rev-vdW-DF2 gives an ordered monolayer of the sulfonic acid C4H10O3S (R-SO3H → RSO3* + ½ H2, R = butyl) on bare Ni(111) (3.21 molecules per nm², 1 per cell) a count of tail torsion angles in the gauche state of 0 per cell, a number of adsorbate–surface bonds averaged over the molecules of 2 per molecule and an average distance from the adsorbate's O to the surface Ni atoms it is bonded to of 1.96 Å.